PbAl₂TiO₆ (lead aluminum titanium oxide) (P4/mmm, no. 123) was studied in GGA-PBE, where its E_f equals -2.2 eV per atom.
Cr3Si-type Zr₃Hg was studied in LDA, where its E_f equals -0.4 eV per atom.
BaSrHf₂O₆ (barium strontium hafnium oxide) (P4/mmm, no. 123) was studied in LDA, where its E_f equals -4.0 eV per atom.
TiCrC2 (Fd-3m) was studied in GGA-PBE, where its E_f equals -0.4 eV per atom.
Within GGA-PBEsol, Ta2O5 (Pmm2) is found to have an E_f of -2.8 eV per atom. In the lab, Ta2O5 (β) shows a formation enthalpy of -489 kcal/mol (powder, 298.15 K, combustion bomb calorimetry).
Cd₂NF (P3̄m1, no. 164) was studied in GGA-PBE, where its E_f equals -0.4 eV per atom.
Within SCAN, the Ni-Ag-Cu compound NiAgCu₄ (Cm, no. 8) (remark: doubtful: it includes the strain energy of another functional's geometry) is found to have an E_f of 0.1 eV per atom.
Within GGA-PBEsol, Sn₂Pb₃Ge₅ (tin lead germanide) (I4̄m2, no. 119) is found to have an E_f of 0.2 eV per atom.
Within LDA, Ge₅SnN₈ (I4̄, no. 82) (remark: doubtful) is found to have an E_f of -0.3 eV per atom.
the Ni-Cu-Sn compound Ni₅CuSn₆ (P3̄m1, no. 164) was studied in r²SCAN, where its E_f equals -0.2 eV per atom.
Within GGA-PBEsol, TaNbC₂ (tantalum niobium carbide) (P6̄, no. 174) is found to have an E_f of -0.1 eV per atom.
Within GGA-PBEsol, BaVS₃ (barium vanadium sulfide) (P6₃/mmc, no. 194) is found to have an E_f of -1.5 eV per atom.